Simulation summary

Within scalar-relativistic LDA, an isolated pair of neutral N and Pt atoms (lowest electronic state found, relative to the separate atoms) (remark: not checked against measurements; lacks spin-orbit coupling, which matters here) is found to have an interaction energy (0.8 Å apart) of 138.4 eV, an interaction energy (0.9 Å apart) of 76.91 eV, an interaction energy (1 Å apart) of 41.67 eV, an interaction energy (1.1 Å apart) of 20.88 eV, an interaction energy (1.2 Å apart) of 8.475 eV and an interaction energy (1.3 Å apart) of 1.195 eV.
A Cl atom (in C3H8ClOSi; bonded to Si) of the adsorbed product of the step O-Si(nPr)Cl2* + H2O → O-Si(nPr)Cl(OH)* + HCl (earlier: Si(nPr)Cl3 binds at O-H and loses Cl as HCl) on OH-terminated α-cristobalite SiO2(101) bearing 4.9 single Si–OH groups per square nanometer (coverage = 0.61/nm2) was studied in r2SCAN ΔSCF on r2SCAN+rVV10 geometries (remark: not checked against measurements; the product may have lower forms), where its core-level Cl 2p3/2 binding-energy shift (relative to Cl bonded to Si in gaseous Si(nPr)Cl3) equals -0.72 eV, its initial-state part of the Cl 2p3/2 shift (relative to Cl bonded to Si in gaseous Si(nPr)Cl3) equals -0.16 eV and its final-state (screening) part of the Cl 2p3/2 shift (relative to Cl bonded to Si in gaseous Si(nPr)Cl3) equals -0.56 eV.
the gas-phase dissociation WO2(OMe) → WO2 + OCH3 was studied in CCSD(T)//ωB97X-D3(BJ) (remark: not checked against measurements), where its bond dissociation energy at 0 K equals 4.84 eV.
An ordered monolayer of the amine C12H27N (R-NH2 → RNH2*, R = dodecyl) on bare anatase TiO2(101) (5.17 molecules per nm², 2 per cell) was studied in BEEF-vdW on rev-vdW-DF2 geometries (remark: this kind of calculation missed its lab check; such changes were mostly too negative), where its change in work function on coating (the step in the vacuum level, with no band bending) equals -2.87 eV.
Within ωB97M-V/SMD//B3LYP-D4 with no outer waters, Cu(C7H6N2)(H2O)2⁺ (aq) (distorted T-shaped, singlet, ligand bound by 1 ring N, protonated at ring N; ligand, in any protonation state: benzimidazole) is found to have a HOMO energy of -8.858 eV, a LUMO energy (may be a diffuse state) of 0.561 eV, a continuum solvation energy of -262.8 kJ/mol and a dipole moment (about the center of mass) of 8.75 D.
The etch step (*Si)3Si• + HBr(g) → (*Si)3SiBr + H(g) (the dangling bond taking Br from HBr) on hydrogen-terminated silicon (111) with one Si-H bond per top-layer atom (simulation box with 1.15 nm² in-plane area) was studied in HSE06-D3(BJ)//r2SCAN+rVV10 with a ωB97M-V cluster correction (remark: r2SCAN+rVV10 missed its lab check on barriers; semilocal DFT tends to lower or remove radicals' barriers), where its activation barrier (from the adsorbed state) equals 0.58 eV, its transition-state energy (relative to the separated reactants) equals 0.44 eV, its reverse barrier (from the adsorbed products) equals 0.28 eV and its overall barrier (largest rise from any state to a later one, desorption included) equals 0.58 eV.
gaseous Cr(CO)5 (name: pentacarbonylchromium) was studied in ωB97M-V//ωB97X-D3(BJ), where its Cr 3d share of the orbital emptied by vertical ionization equals 73 %, its O 2p share of the orbital emptied by vertical ionization equals 16 %, its C 2p share of the orbital emptied by vertical ionization equals 10 % and its root-mean-square radius of the orbital emptied by vertical ionization equals 1.6 Å.
Within DD-RSH-CAM, interstitial Mo (Mo(i)) in 3C-SiC (remark: a lower state may be missing; a further charge may be stable; this method missed its lab check) is found to have a lowest stable charge of 0.00 e.
the bcc Mo Σ11 (113)[1-10] symmetric tilt grain boundary containing O (area per solute atom of 0.99 nm²) was studied in r2SCAN (remark: not checked against measurements), where its free-surface segregation energy from an interstitial site in bulk Mo (negative if bound) (solute at its most stable site on either fracture surface) equals -4.16 eV.
the reaction SiCl3CH3* → CH3* + SiCl3* on Ru(0001) was studied in optB88-vdW//rev-vdW-DF2 (remark: the same calculation in rev-vdW-DF2 missed its lab check; further bonds break past the saddle), where its activation barrier from the adsorbed reactant equals 0.60 eV and its energy of the transition state relative to the gas-phase reactant equals -0.12 eV.
layered hexagonal (held flat) AlN with Zn on 33.3% of the cation sites and Ta on 16.7% of the cation sites (stress-free, one quasi-random Al24Zn16Ta8N48 cell) was studied in LDA (remark: not checked against measurements), where its energy relative to the wurtzite phase equals 101.9 meV per formula unit.
Within LAK on r2SCAN geometries, an O atom (bonded to 1 In and 2 Ga; 2.49 Å from the defect) at interstitial H (charge +1; as a hydroxyl; nearest metals In at 2.6 Å, In at 2.6 Å, Ga at 2.8 Å, In at 2.8 Å and In at 3.2 Å) in non-crystalline In-Ga oxide of metal composition In:Ga = 3:1 (remark: such values missed their lab check; a learned potential made the glass; includes a lasting rearrangement of the glass) is found to have a quadrupole coupling C_Q of ¹⁷O of 5.38 MHz.